Compound; Space group; Method; Remark; Magnetic moment [μB per atom]
ordered GaSb0.5As0.5; Pna21, orthorhombic; r2SCAN+rVV10; -; 0.00
lanthanum(III) molybdate; C2/c, monoclinic; HSE06; -; 0.00
Mg2CaAsP; P21/m, monoclinic; r2SCAN; -; 0.00
PbZn11S12; C2; r2SCAN+rVV10; -; 0.00
zirconium diselenide; I41/amd, tetragonal; HSE06; -; 0.00
GaW17Ta5Te; I4mm, tetragonal; r2SCAN; -; 0.00
NiMgSiO4; Imma, orthorhombic; r2SCAN+U; -; 0.00
Ni2MoO6; P42/mnm; r2SCAN+U; -; 0.00
ThNiGe; P63/mmc; r2SCAN; -; 0.00
NbAcO4; Pnma, orthorhombic; HSE06; -; 0.00
Bi3Pd2; P63/mmc, hexagonal; r2SCAN; -; 0.00
iron fluorosulfate; C2/c, monoclinic; HSE06; -; 0.00
In2Cd2Se5; R3m, rhombohedral; r2SCAN+U+rVV10; -; 0.00
ordered Cd0.25Zn0.75O; R3m, rhombohedral; r2SCAN+rVV10; -; 0.00
LiCu3HfTeS3; R3m; HSE06; -; 0.00
V2S5; P-3m1; r2SCAN+rVV10; -; 0.15
Ra4P2S; I-42d, tetragonal; r2SCAN+rVV10; -; 0.00
TiAl3-type Ga3Ta; -; r2SCAN+rVV10; -; 0.00
LiTi5O8; C2/m; r2SCAN; the magnetic order is undecided; 0.09
Hf2MgGd4K2O12; C2/c, monoclinic; r2SCAN; the magnetic order is undecided; 0.00
Pt2CdZn; P4/mmm; r2SCAN; -; 0.00
PtCu2K2S4; C2/m, monoclinic; r2SCAN; -; 0.00
AlPrCaO4; I4mm, tetragonal; r2SCAN; 4f moments left out; 0.00
V8GaNi7Sr2Ba2O32; P1, triclinic; r2SCAN+U; -; 0.00
Al3RuSc2; P63/mmc, hexagonal; r2SCAN; the magnetic order is undecided; 0.08
Y4CaGe4Te; Pmmn, orthorhombic; r2SCAN; -; 0.00
Rh15Ni48Ca; P-6m2, hexagonal; r2SCAN; -; 0.82
ZnFe5; P4/mmm, tetragonal; r2SCAN; -; 2.19
alpha-strontium aluminate; -; r2SCANh; -; 0.00
Sn15MoGe16Si31As; P1, triclinic; r2SCANh; the magnetic order is undecided; 0.05
Ge20Si3; Pm-3n; HSE06; -; 0.00
Bi2SbSe3; P-3m1, trigonal; r2SCAN+rVV10; -; 0.00